Calculated properties

According to a mean-field microkinetic model on RPBE//rev-vdW-DF2 (worse than guessing on published processes), the thermal ALD process for NbSi2 with NbCl5 as the first precursor and Si3H8 as the second reactant on Si-terminated NbSi2(10-12) (doses: 10 Pa for 2 s then 100 Pa for 10 s, with 5 s purges) (remark: this model missed its lab check; some by-products' volatility is assumed; saturation is unsure, as dense layers rebuild the surface; self-limited growth) has a net Nb deposition per ALD cycle at 200 °C of 0.33 atoms/nm², a net Si deposition per ALD cycle at 200 °C of 0.66 atoms/nm², a net Nb deposition per ALD cycle at 300 °C of 1.9 atoms/nm² and a net Si deposition per ALD cycle at 300 °C of 3.9 atoms/nm².